Simulation summary

Crystal & System & Functional & Remark & Result \\
\hline
gaseous ScCl3(OMe2) & name: trichloro(dimethyl ether)scandium & ωB97X-D3(BJ) & - & central atom–ligand distance d(Sc–Cl) 2.298 angstrom; distance between the scandium and oxygen atoms 2.128 angstrom; smallest Cl–Sc–Cl bond angle 116 °; widest Cl–Sc–Cl angle 119 °; smallest angle between Sc–Cl and Sc–O bonds at the same Sc atom 95 °; widest angle at scandium between Sc–Cl and Sc–O bonds 102 ° \\
bimolecular gas-phase insertion step SiF$_{2}$ + ScCl$_{3}$ → Sc(SiClF$_{2}$)Cl$_{2}$ & - & ωB97X-D3(BJ) & the bond is only partly broken in the product & Sc···Cl separation in the product after cleavage of this bond 2.45 angstrom; MBO of the broken Sc–Cl bond in the product 0.62; length of the newly formed Sc–Si bond in the product 2.63 angstrom; Mayer bond order of the product's new scandium–silicon bond 0.74; length of the newly formed Si–Cl bond in the product 2.35 angstrom; Mayer bond order of the product's new silicon–chlorine bond 0.62 \\
intermediate in the gas-phase ligand-exchange reaction ScCl$_{3}$ + SiH$_{2}$Cl$_{2}$ → ScHCl$_{2}$ + SiHCl$_{3}$ & S = 0, new bonds formed and old bonds not yet broken & ωB97X-D3(BJ) & - & interatomic distance R(Sc-Cl) for the bond cleaved during the reaction 2.54 angstrom; Sc-Cl Mayer bond order (bond broken by the reaction) 0.48; interatomic distance R(Si-H) for the bond cleaved during the reaction 1.57 angstrom; Si-H Mayer bond order (bond broken by the reaction) 0.66; distance between the Sc and H atoms that become bonded in the reaction 2.01 angstrom; Mayer bond index of the Sc-H bond that the reaction creates 0.26 \\
gaseous ScCl3 & - & PBE0-D3(BJ) & - & Sc-Cl bond distance, center to ligand 2.269 angstrom; central Sc atomic charge from intrinsic atomic orbitals 1.32 e; net atomic charge of the central scandium atom by Bader partitioning 2.01 e \\
homogeneous gas reaction in which ScCl$_{3}$ and Al(C$_{2}$H$_{5}$)$_{3}$ swap ligands to yield Sc(C$_{2}$H$_{5}$)Cl$_{2}$ and Al(C$_{2}$H$_{5}$)$_{2}$Cl & - & ωB97X-D3(BJ) & - & length of the first reactant's scandium–chlorine bond undergoing reaction 2.27 angstrom; Mayer bond order in reactant 1 of the Sc–Cl bond involved in the reaction 1.09; Sc Hirshfeld charge (first reactant) 0.70 e; Al–C bond length (reacting bond, second reactant) 1.96 angstrom; Al–C Mayer bond order in the second reactant (reacting bond) 1.03; Hirshfeld partial charge on the Al atom of the second reactant 0.57 e \\
an intermediate of the gas-phase ligand exchange ScCp2Cl + AlH3 → ScHCp2 + AlH2Cl & singlet, with both the old and the new bonds & ωB97X-D3(BJ) & - & interatomic distance R(Sc-Cl) for the bond cleaved during the reaction 2.56 angstrom; Sc-Cl Mayer bond order (bond broken by the reaction) 0.54; interatomic distance R(Al-H) for the bond cleaved during the reaction 1.66 angstrom; Al-H Mayer bond order (bond broken by the reaction) 0.56; distance between the Sc and H atoms that become bonded in the reaction 1.98 angstrom; Mayer bond index of the Sc-H bond that the reaction creates 0.39 \\
gas-phase protolysis ScCp3 + HCl → ScCp2Cl + CpH & - & ωB97X-D3(BJ) & - & Sc–Cl internuclear separation for the new bond in the first-listed product 2.37 angstrom; MBO(Sc–Cl) for the new bond in the first product 1.00; q_Sc (Hirshfeld, product 1) 0.44 e; distance between the newly bonded H and C atoms in the second product 1.11 angstrom; Mayer bond index for the H-C bond formed in the second product 0.92 \\
gaseous ScCl2(OiPr)⁻ & doublet, anion of: dichloro(isopropoxo)scandium & ωB97X-D3(BJ) & - & central atom–ligand distance d(Sc–Cl) 2.417 angstrom; distance between the scandium and oxygen atoms 1.916 angstrom; Cl-Sc-Cl bond angle 122 °; Cl–Sc–O angle 119 ° \\
homogeneous gas-phase conversion of ScCl$_{3}$ to Sc(N(CH$_{3}$)$_{2}$)Cl$_{2}$ by ligand exchange with Al(N(CH$_{3}$)$_{2}$)3 releasing Al(N(CH$_{3}$)$_{2}$)2Cl & - & ωB97X-D3(BJ) & - & length of the first reactant's scandium–chlorine bond undergoing reaction 2.27 angstrom; Mayer bond order in reactant 1 of the Sc–Cl bond involved in the reaction 1.09; Sc Hirshfeld charge (first reactant) 0.70 e; Al–N bond length (reacting bond, second reactant) 1.78 angstrom; Al–N Mayer bond order in the second reactant (reacting bond) 1.11; Hirshfeld partial charge on the Al atom of the second reactant 0.58 e \\
gaseous ScCl2(NiPr2) & - & PBE0-D3(BJ) & - & Sc-Cl bond distance, center to ligand 2.321 angstrom; Sc-N bond distance, center to ligand 1.945 angstrom; central Sc atomic charge from intrinsic atomic orbitals 1.29 e; net atomic charge of the central scandium atom by Bader partitioning 1.98 e \\
the gas-phase protolysis ScCl3 + (CH3)3CNH2 → Sc((CH3)3CNH)Cl2 + HCl & - & ωB97X-D3(BJ) & - & length of the first reactant's scandium–chlorine bond undergoing reaction 2.27 angstrom; Mayer bond order in reactant 1 of the Sc–Cl bond involved in the reaction 1.09; Sc Hirshfeld charge (first reactant) 0.70 e; H–N bond length (reacting bond, second reactant) 1.02 angstrom; H–N Mayer bond order in the second reactant (reacting bond) 0.99 \\
the gas-phase ligand exchange ScBr3 + Al(CH3)2Cl → ScBr2Cl + Al(CH3)2Br & - & ωB97X-D3(BJ) & - & Sc–Cl internuclear separation for the new bond in the first-listed product 2.26 angstrom; MBO(Sc–Cl) for the new bond in the first product 1.11; q_Sc (Hirshfeld, product 1) 0.63 e; distance between the newly bonded Al and Br atoms in the second product 2.27 angstrom; Mayer bond index for the Al-Br bond formed in the second product 1.12; q(Al) (Hirshfeld, second product) 0.55 e \\
gaseous ScCl2(NCO)⁻ & doublet, anion of: dichloro(isocyanato)scandium & ωB97X-D3(BJ) & - & central atom–ligand distance d(Sc–Cl) 2.395 angstrom; distance between the scandium and nitrogen atoms 2.103 angstrom; Cl-Sc-Cl bond angle 122 °; Cl–Sc–N angle 119 ° \\
gaseous ScCl2(NEtMe) & - & PBE0-D3(BJ) & - & Sc-Cl bond distance, center to ligand 2.313 angstrom; Sc-N bond distance, center to ligand 1.936 angstrom; central Sc atomic charge from intrinsic atomic orbitals 1.31 e; net atomic charge of the central scandium atom by Bader partitioning 1.97 e \\
homogeneous gas reaction in which ScCl$_{3}$ and AlH$_{3}$ swap ligands to yield ScHCl$_{2}$ and AlH$_{2}$Cl & - & ωB97X-D3(BJ) & - & length of the first reactant's scandium–chlorine bond undergoing reaction 2.27 angstrom; Mayer bond order in reactant 1 of the Sc–Cl bond involved in the reaction 1.09; Sc Hirshfeld charge (first reactant) 0.70 e; Al–H bond length (reacting bond, second reactant) 1.59 angstrom; Al–H Mayer bond order in the second reactant (reacting bond) 0.95; Hirshfeld partial charge on the Al atom of the second reactant 0.49 e \\